Simulation summary

[r²SCAN] ordered Cd0.4Hg0.6S in R3m, under uniaxial strain of +1.2% in the [1-100] direction: volume per atom = 26.0 Å^3/atom
[PET-OMat-S (machine-learned potential)] Pd9CuSn2 in P4/mmm, under uniaxial strain of +1% in the [110] direction: strain energy per atom = 0.460 meV/atom, uniaxial stress (tension positive) = 0.938 GPa
[r²SCAN] NaLaHf2O6 in P4/mmm (remark: doubtful): heat of formation = -3.60 eV/atom
[HSE06] NbVO5 in P4/nmm, ε = +2% along [001], all other strain components zero: calculated bandgap energy = 3.06 eV
[r²SCAN] ordered Ge0.4Si0.6 in Imma: volume per atom = 21.1 Å^3/atom
[HSE06+D3(BJ)] C4H9Cl2F3O3PSeSb in P21/c, using the C4H9Cl2F3O3PSSb cell parameters: calculated bandgap energy = 4.58 eV
[MS0] Rb2LiCrI6 in P-3m1, (0001) biaxial strain, ε = -2.25%: net spin moment = 0.30 Bohr magnetons per atom
[AM05] LaLuO3 in P3m1, ε = +1.5% along [11-20], all other strain components zero: calculated direct gap Eg,dir = 4.402 eV [observed: unstrained LaLuO3 (perovskite, Pnma): optical gap 5.6 eV]
[AM05] Ba4Sn2Sb5 in P2/m: electronic DOS in a window of about ±0.4 eV centered on the Fermi energy = 0.440 states/eV per atom
[r²SCAN] MnCoB2 in Pmc21, under 2 GPa pressure: volume per atom = 8.0 Å^3/atom
[rev-vdW-DF2] CuS2C2O6F6 in P-1, under uniaxial strain of -1.5% in the [010] direction: calculated bandgap energy = 0.16 eV
[PBEsol] hexagonal CdSe, under uniaxial strain of -1.2% in the [1-100] direction: calculated direct gap Eg,dir = 0.503 eV [observed: unstrained CdSe (P63mc): band gap 1.8 eV (295 K)]